Calculated properties

[r²SCAN+rVV10] an α-In2Se3-type monolayer of Ga2S3, uniform polarization reversal at fixed lattice, starting with the fourfold metal below and sixfold above, s is the path length over all atoms (remark: not checked against measurements): vacuum-to-vacuum electrostatic potential step (top minus bottom, s = 2.01 Å) = 0.00 V